compound, space group, functional, remark, ΔE_mix vs. Fmmm Fr2Sb3 and Fmmm Fr2As3 [meV atom⁻¹]
Fr2SbAs2, C2/m, LAK, doubtful: it includes the strain energy of another functional's geometry, 18.88